Calculated properties

We ran PET-OMat-S+D3(BJ) (machine-learned potential) on Y2ScAlN4 in R3m (R3m order with 30% unlike pairs) and found that its energy relative to the R3m ordering with 20% unlike pairs is -3.177 meV/atom.